Task: estimate the r2SCAN+rVV10 shifted to the HSE06 gap result for FrKPo2 (P-6m2, No. 187).
Answer: refractive index at long wavelengths 2.23, electronic permittivity 4.99, refractive index at 589 nm 2.39, birefringence at long wavelengths 0.589, birefringence at 589 nm 1.002 and onset of direct absorption at 1 per μm 1.06 eV

Q: What does r2SCAN shifted to the HSE06 gap give for Al2BaGeS6 (P1, No. 1)?
A: The refractive index at long wavelengths is 2.22, the electronic permittivity is 4.95, the refractive index at 589 nm is 2.31, the birefringence at long wavelengths is 0.044, the birefringence at 589 nm is 0.053 and the Abbe number is 20.